{"formula": "tetragonal Ti₃NiRh₂", "sg": "P4/mmm, No. 123", "xc": "DFT-PBEsol", "DOS near EF (about ±0.2 eV) [states/eV per atom]": 1.254, "GH [GPa]": 47.58, "Hill Young's modulus EH [GPa]": 132.2, "C11 [GPa]": 248.7, "C12 [GPa]": 160.7, "C13 [GPa]": 181.2}
{"formula": "Ta2VMnCo2", "sg": "C2/m", "xc": "DFT-PBEsol", "DOS near EF (about ±0.2 eV) [states/eV per atom]": 1.258, "spin polarisation near the Fermi level [%]": -9.51, "maximum local spin moment [μB]": 0.753}
{"formula": "Cu3Ir4Ga2", "sg": "P-3m1", "xc": "DFT-PBEsol", "DOS near EF (about ±0.2 eV) [states/eV per atom]": 0.781, "GH [GPa]": 70.22, "Hill Young's modulus EH [GPa]": 192.3, "C11 [GPa]": 381.7, "C12 [GPa]": 189.2, "C13 [GPa]": 164.4}
{"formula": "trigonal V₂TiSiC₄", "sg": "P3m1, No. 156", "xc": "DFT-PBEsol", "DOS near EF (about ±0.2 eV) [states/eV per atom]": 0.519}